DFT results

| Crystal | System | Theory | Remark | ΔBE(In 3d) relative to the In mean in the defect-free film [eV] |
|---|---|---|---|---|
| InGaZnO<sub>4</sub> quenched into the amorphous state at 270 K ps⁻¹ | In atom (neighbours O at 2.08, 2.11, 2.13 and 2.48 Å; H at 1.85 Å; nearest metal Ga at 3.03 Å; 1.85 Å from the defect) at an O vacancy holding one H (charge -1; as H on metal; the missing O was bonded to 2 In and 1 Ga; nearest metals Ga at 1.6 Å, In at 2.1 Å, In at 2.7 Å, Ga at 3.5 Å and Ga at 3.6 Å) | LAK ΔSCF on r²SCAN geometries | not checked against measurements; a learned potential made the glass; it may ionize in a larger cell; metals trap two of the electrons, and in HSE06 such forms are almost never as stable as charge +1; without the cell's charged background, about 0.2 eV higher per unit of positive charge | -0.05 |